Simulation summary

| Crystal | Space group | Case | Functional | Result |
|---|---|---|---|---|
| SnGaIn6 | P-1 | 119Sn Mössbauer spectrum | r2SCAN | isomer shift (IS) at the Sn site relative to CaSnO3 or SnO2 2.67 mm/s; Sn quadrupole splitting 0.82 mm/s; electric field gradient Vzz at Sn -9.75 ×10²¹ V/m²; EFG asymmetry parameter η at the Sn site 0.33 |
| Ba2TiAs2 | Ibam | - | HSE06 | largest unsigned sphere-projected magnetic moment among titanium sites 0.38 Bohr magnetons |
| Sn4Zn3AgLa2 | P-4m2 | - | r2SCAN | R(450 nm) 59 %; R(550 nm) 59 %; R(633 nm) 58 %; R(650 nm) 59 % |
| Ni2FeGeO6 | P1 | - | r2SCAN+U | bulk modulus K 213 GPa |
| NaTl2MgBr5 | Cmc21 | - | r2SCAN+rVV10 | Bader volume averaged over Na sites 10.0 Å³; Bader volume averaged over Tl sites 31.8 Å³; Bader volume averaged over Mg sites 6.2 Å³; Bader volume averaged over Br sites 38.7 Å³ |
| FrTlO | C2/m | - | r2SCAN+rVV10 | valence-band hole effective mass at an angle of 8° to a 0.83 m₀; effective hole mass parallel to b 1.0 m₀; hole effective mass at 8° from the c* axis 8.3 m₀ |
| Fr2GeB4O9 | C2 | - | r2SCAN | calculated VBM–CBM gap 4.73 eV |
| AgPd2Mn | I4/mmm | - | r2SCAN | R(450 nm) 62 %; R(550 nm) 59 %; R(633 nm) 61 %; R(650 nm) 60 % |